Compound; Case; Theory; Remark; Result
pristine TiN(100); "bis(acetylacetonato)dioxomolybdenum adsorbed on a full inhibitor layer of aniline (bound by aniline → C6H6N* + ½ H2; 4.5 per nm²), less one molecule per cell,, supercell area of 1.78 nm²"; transition-state theory on rev-vdW-DF2//r2SCAN+rVV10; "not checked against measurements; it binds more strongly between the inhibitors; its electronic state is in doubt; rates may be too high at low temperature; with estimated vibrations"; "activation energy of non-dissociative desorption at 250 °C (Arrhenius) 0.65 eV; log10 of the rate constant for non-dissociative desorption in s⁻¹ at 150 °C 10.8; log10 of the rate constant for non-dissociative desorption in s⁻¹ at 250 °C 12.3"
Si0.5Ge0.5(100), with OH on each dimer's Si and H on its Ge, on alternate sides of the row; "tricarbonyl(trimethylenemethane)ruthenium adsorbed on a full inhibitor layer of (dimethylamino)trimethylsilane (bound by SiMe3(NMe2) + H* → SiC3H9* + C2H7N; 3.3 per nm²), 1.22 nm² cell, gas at 10 Pa"; transition-state theory on optB88-vdW//r2SCAN+rVV10; "not checked against measurements; one random arrangement of the alloy; with estimated vibrations"; log10 of the fractional coverage of physisorbed or chemisorbed intact molecules in equilibrium with the gas at 250 °C, not counting reactions -8.5
clean ruthenium (0001) surface; "reaction [C4H6O2]H* + RuO4 → [C4H6O2]ORuO2(OH)* at a full inhibitor layer of butanoic acid (bound by nPrCOOH → C4H7O2* + ½ H2; 6.3 per nm²), less one molecule per cell,, supercell area of 1.57 nm²"; optB88-vdW//r2SCAN+rVV10; "not checked against measurements; an unconfirmed saddle"; apparent activation energy relative to the separated reactants 0.58 eV
(101) surface of α-cristobalite SiO₂ with 4.9 single Si-OH groups per nm²; reaction Ru(tmm)(CO)3 → Ru(tmm)(CO)2* + CO (Ru(tmm)(CO)3 = tricarbonyl(trimethylenemethane)ruthenium), cell footprint 1.63 nm², gas pressure set to 10 Pa; transition-state theory on r2SCAN+rVV10; "this method missed its lab check on sticking probabilities; a lower path may exist"; "Arrhenius Ea of the reaction from the adsorbed state at 250 °C 1.68 eV; log10 of the first-order pre-exponential factor for reaction of the adsorbed species in s⁻¹ at 250 °C 12.8; log k (base 10, k in s⁻¹) for the surface reaction from the adsorbed state at 250 °C -3.4; log10 of the reverse rate constant in s⁻¹ at 250 °C 10.2; log10 of the reactive sticking coefficient at 250 °C -15.5"
bare Mo(110) compared with amorphous Si₃N₄ with 4.3 F and 4.3 NH per nm²; initial uptake of bis(ethylbenzene)molybdenum with no inhibitor, under 10 Pa of precursor; transition-state theory on rev-vdW-DF2//r2SCAN+rVV10 (no better than guessing on published processes); "this method missed its lab check on sticking probabilities; first steps on ideal surfaces, not a film's selectivity; one patch of a glass that a learned potential made; the slab has a lower form; this approach missed its lab check on selectivity; uptake on Mo(110) may be too high; uptake on fluorinated Si3N4 is rough"; "uptake rate ratio, Mo(110) versus fluorinated Si₃N₄ (log10), at 150 °C 21.9; uptake rate ratio, Mo(110) versus fluorinated Si₃N₄ (log10), at 250 °C 19.1; uptake rate ratio, Mo(110) versus fluorinated Si₃N₄ (log10), at 350 °C 17.1"
amorphous HfO2 with 6.7 OH per nm²; bis(cyclopentadienyl)dihydridomolybdenum adsorbed, 1.19 nm² cell, gas at 10 Pa; transition-state theory on optB88-vdW//r2SCAN+rVV10; "not checked against measurements; one patch of a glass that a learned potential made"; log10 of the fractional coverage of physisorbed or chemisorbed intact molecules in equilibrium with the gas at 250 °C, not counting reactions -0.7
clean copper (111) surface; "reaction RuO4 → RuO3* + O* at a full inhibitor layer of butanethiol (bound by BuSH → C4H9S* + ½ H2; 6.1 per nm²), cell footprint 1.48 nm², gas pressure set to 10 Pa"; transition-state theory on r2SCAN+rVV10; "not checked against measurements; from a constrained structure, not a true saddle; the adsorbed precursor is ionized, so this holds only at about one per cell; the inhibitors move aside, over an unknown barrier; the top may be a constrained point on the way into the layer; the top of the way in, as none of the reaction's own was located; with estimated vibrations"; "log10 of the first-order pre-exponential factor for reaction of the adsorbed species in s⁻¹ at 250 °C 11.9; log k (base 10, k in s⁻¹) for the surface reaction from the adsorbed state at 250 °C 1.2"
amorphous WO3 with 4.1 OH per nm² (a model of tungsten's native oxide), carrying the product of Mo(C6H6)2 → Mo(C6H6)* + C6H6; reaction Mo(C6H6)* + H2 → MoH(C6H6)* + H* (with that H on an atom that held the fragment), cell footprint 1.46 nm², gas pressure set to 10 Pa; transition-state theory on optB88-vdW//r2SCAN+rVV10; "not checked against measurements; a higher saddle may lie on the way; a lower path may exist; a spin crossing wasn't calculated; its electronic state is in doubt; one patch of a glass that a learned potential made; the precursor's own reaction is doubtful; the product can fall back, so it assumes a further step that takes 1 s; with estimated vibrations"; "base-10 logarithm of the per-site net rate in s⁻¹ at 150 °C, assuming no competing reactions -13.1; base-10 logarithm of the per-site net rate in s⁻¹ at 250 °C, assuming no competing reactions -12.3; base-10 logarithm of the per-site net rate in s⁻¹ at 350 °C, assuming no competing reactions -11.8; base-10 logarithm of the per-site net rate in s⁻¹ at 450 °C, assuming no competing reactions -11.5"
bare W(110); "reaction [C4H9S]* + Hf(NO3)4 → NO3* + [C4H9S]Hf(NO3)3 at a full inhibitor layer of butanethiol (bound by BuSH → C4H9S* + ½ H2; 6.1 per nm²), less one molecule per cell,, 1.48 nm² cell"; r2SCAN+rVV10; "not checked against measurements; other bonds change too; the reference layer relaxed to a lower form"; reaction energy from the separated reactants to the separated products -4.95 eV
disordered RuO2 layer on Ru(0001), with 3.8 OH per nm² (a model of ruthenium's native oxide), carrying the product of O-H* + MoOF4 → O-MoOF3* + HF; reaction MoOF3* + H2 → MoHOF2* + HF, supercell area of 1.57 nm²; r2SCAN+rVV10; one patch of a glass that a learned potential made; "atoms-in-molecules (AIM) charge of the reacting Mo atom at the transition state 2.74 e; atoms-in-molecules (AIM) charge of the reacting F atom at the transition state -0.72 e"
clean molybdenum (110) surface; "reaction InMe3 → InMe2* + Me* (InMe3 = trimethylindium) at a full inhibitor layer of butanethiol (bound by BuSH → C4H9S* + ½ H2; 5.9 per nm²), cell footprint 1.54 nm², gas pressure set to 10 Pa"; transition-state theory on rev-vdW-DF2//r2SCAN+rVV10; "not checked against measurements; from a constrained structure, not a true saddle; the inhibitors move aside, over an unknown barrier; the top may be a constrained point on the way into the layer; with estimated vibrations"; "Arrhenius Ea of the reaction from the adsorbed state at 250 °C 2.62 eV; log k (base 10, k in s⁻¹) for the surface reaction from the adsorbed state at 250 °C -13.2; log10 of the reverse rate constant in s⁻¹ at 250 °C 5.5; log10 of the one-way (forward) rate per site in s⁻¹ at 250 °C, with no reverse reaction -22.8"
hydroxylated hexagonal La₂O₃(0001) slab with a surface OH concentration of 10.0 nm⁻²; "reaction MoCl5 → MoCl4* + Cl* at a full inhibitor layer of butanethiol (bound by BuSH + OH* → C4H9S* + H2O; 5.8 per nm²), cell footprint 1.20 nm², gas pressure set to 10 Pa"; transition-state theory on optB88-vdW//r2SCAN+rVV10; "not checked against measurements; a structure isn't fully relaxed; a surface atom is drawn up, over an unknown barrier; from a constrained structure, not a true saddle; the final products' energy is unknown; the slab has a lower form; the surface has many forms, and lower ones may exist; with estimated vibrations"; "base-10 logarithm of the per-site net rate in s⁻¹ at 250 °C, assuming no competing reactions -33.1; base-10 logarithm of the per-site net rate in s⁻¹ at 400 °C, assuming no competing reactions -26.1; base-10 logarithm of the per-site net rate in s⁻¹ at 550 °C, assuming no competing reactions -21.6"
native oxide of Co metal (wurtzite CoO(0001) model, 5.7 bridging OH groups per nm²); "MoO2Cl2 adsorbed on a full inhibitor layer of butanethiol (bound by BuSH + OH* → C4H9S* + H2O; 5.7 per nm²), less one molecule per cell,, supercell area of 1.40 nm²"; rev-vdW-DF2//r2SCAN+rVV10; "not checked against measurements; it binds more strongly between the inhibitors; this method nearly closes the oxide's gap"; adsorption energy for molecular (undissociated) adsorption, negative if favorable -0.47 eV
Si(100)-(2×1), with one OH and one H on each dimer, and every OH on the same side of the row; "reaction O-H* + HfCl4 → O-HfCl3* + HCl at a full inhibitor layer of (dimethylamino)trimethylsilane (bound by SiMe3(NMe2) + H* → SiC3H9* + C2H7N; 3.4 per nm²), less one molecule per cell,, 1.18 nm² cell, gas at 10 Pa"; transition-state theory on HSE06-D3(BJ)//r2SCAN+rVV10; "not checked against measurements; from a constrained structure, not a true saddle; with estimated vibrations"; "base-10 logarithm of the per-site net rate in s⁻¹ at 150 °C, assuming no competing reactions -0.2; base-10 logarithm of the per-site net rate in s⁻¹ at 250 °C, assuming no competing reactions -0.3; base-10 logarithm of the per-site net rate in s⁻¹ at 350 °C, assuming no competing reactions -0.4"
hydroxylated rutile SnO₂(110), with 4.7 terminal OH and 4.7 bridging OH per nm²; tricarbonyl(2,3-dimethylbutadiene)ruthenium adsorbed, supercell area of 1.29 nm²; transition-state theory on r2SCAN+rVV10; "not checked against measurements; sensitive to the slab's thickness"; "activation energy of non-dissociative desorption at 250 °C (Arrhenius) 0.55 eV; log10 of the pre-exponential factor for molecular desorption in s⁻¹ at 250 °C 17.7; log10 of the rate constant for non-dissociative desorption in s⁻¹ at 150 °C 11.0; log10 of the rate constant for non-dissociative desorption in s⁻¹ at 250 °C 12.3"
4H-SiC(0001), with one H on each top Si atom; reaction Si-H* + Hf(NEtMe)4 → Si-NEtMe* + HfH(NEtMe)3 (Hf(NEtMe)4 = tetrakis(ethylmethylamido)hafnium), 1.56 nm² cell, gas at 10 Pa; transition-state theory on optB88-vdW//r2SCAN+rVV10; "r2SCAN+rVV10 missed its lab check on sticking probabilities; a lower path may exist; on the hexagonally stacked one of this polytype's two terraces; with estimated vibrations"; "base-10 logarithm of the per-site net rate in s⁻¹ at 150 °C, assuming no competing reactions -28.2; base-10 logarithm of the per-site net rate in s⁻¹ at 250 °C, assuming no competing reactions -23.7; base-10 logarithm of the per-site net rate in s⁻¹ at 350 °C, assuming no competing reactions -20.7; base-10 logarithm of the per-site net rate in s⁻¹ at 450 °C, assuming no competing reactions -18.5"
clean cobalt (0001) surface; "MoCl5 adsorbed on a full inhibitor layer of ethanol (bound by EtOH → C2H5O* + ½ H2; 5.4 per nm²), less one molecule per cell,, supercell area of 1.47 nm²"; transition-state theory on r2SCAN+rVV10; "not checked against measurements; the reference layer relaxed to a lower form; with estimated vibrations"; "activation energy of non-dissociative desorption at 400 °C (Arrhenius) 3.71 eV; log10 of the pre-exponential factor for molecular desorption in s⁻¹ at 400 °C 17.9; log10 of the rate constant for non-dissociative desorption in s⁻¹ at 250 °C -17.9; log10 of the rate constant for non-dissociative desorption in s⁻¹ at 400 °C -9.9; log10 of the rate constant for non-dissociative desorption in s⁻¹ at 550 °C -4.8"
amorphous MoO3 with 4.1 OH per nm² (a model of molybdenum's native oxide); "tricarbonyl(trimethylenemethane)ruthenium adsorbed on a full inhibitor layer of pyridine (bound by pyridine → C5H4N* + H*; 2.0 per nm²), 1.46 nm² cell, gas at 10 Pa"; transition-state theory on r2SCAN+rVV10; "not checked against measurements; a structure isn't fully relaxed; one patch of a glass that a learned potential made; with estimated vibrations"; log10 of the fractional coverage of physisorbed or chemisorbed intact molecules in equilibrium with the gas at 250 °C, not counting reactions -5.9
amorphous Si₃N₄ with surface densities of 4.3 NH₂ and 4.3 NH per nm²; reaction N-H* + APTES → N-Si(OEt)2(C3H8N)* + EtOH (APTES = (3-aminopropyl)triethoxysilane), cell footprint 1.16 nm², gas pressure set to 10 Pa; transition-state theory on ωB97M-V//r2SCAN+rVV10; "r2SCAN+rVV10 missed its lab check on sticking probabilities; a higher saddle may lie on the way; an unconfirmed saddle; an upper limit; crowded by its periodic images; from a constrained structure, not a true saddle; its edge-sharing tetrahedra may be unusually reactive; one patch of a glass that a learned potential made; the slab has a lower form; with estimated vibrations"; "base-10 logarithm of the per-site net rate in s⁻¹ at 150 °C, assuming no competing reactions -6.6; base-10 logarithm of the per-site net rate in s⁻¹ at 250 °C, assuming no competing reactions -6.2; base-10 logarithm of the per-site net rate in s⁻¹ at 350 °C, assuming no competing reactions -5.9; base-10 logarithm of the per-site net rate in s⁻¹ at 450 °C, assuming no competing reactions -5.7"
bare cubic TaN(100), distorted; full inhibitor layer of aniline (bound by aniline → C6H6N* + ½ H2), 1.54 nm² slab cell, inhibitor loading 3.9 molecules/nm²; r2SCAN+rVV10; its electronic state is in doubt; "mean d_N-Ta at the adsorbate-surface interface 2.26 Å; mean d_C-Ta at the adsorbate-surface interface 2.25 Å; mean Bader charge of the largest adsorbed fragment of a molecule -0.57 e; change in cell dipole moment relative to the uninhibited surface, positive with the positive end outward 0.50 e Å"
bare Ge(100), with buckled dimers (p(2×2)); reaction Si2H6 → SiH3* + SiH3*, 1.28 nm² cell; HSE06-D3(BJ)//r2SCAN+rVV10; not checked against measurements; energy change of reaction from isolated reactants to adsorbed products -1.90 eV
hydroxylated monoclinic ZrO₂(1̄11) facet bearing 4.5 bridging OH groups per square nanometer; "tetrakis(dimethylamido)zirconium adsorbed on a full inhibitor layer of butanethiol (bound by BuSH + OH* → C4H9S* + H2O; 3.0 per nm²), less one molecule per cell,, supercell area of 1.33 nm²"; ωB97M-V//r2SCAN+rVV10; "not checked against measurements; it binds more strongly between the inhibitors"; adsorption energy for molecular (undissociated) adsorption, negative if favorable -1.85 eV
clean iridium (111) surface; "reaction MoO2Cl2 → MoO2Cl* + Cl* at a full inhibitor layer of (dimethylamino)trimethylsilane (bound by SiMe3(NMe2) → SiC5H14N* + ½ H2; 1.9 per nm²), cell footprint 1.59 nm², gas pressure set to 10 Pa"; transition-state theory on r2SCAN+rVV10; "not checked against measurements; from a constrained structure, not a true saddle; the inhibitors move aside, over an unknown barrier; the product can fall back, so it assumes a further step that takes 1 s; the top may be a constrained point on the way into the layer; with estimated vibrations"; "base-10 logarithm of the per-site net rate in s⁻¹ at 250 °C, assuming no competing reactions 0.5; base-10 logarithm of the per-site net rate in s⁻¹ at 400 °C, assuming no competing reactions -2.4; base-10 logarithm of the per-site net rate in s⁻¹ at 550 °C, assuming no competing reactions -4.4"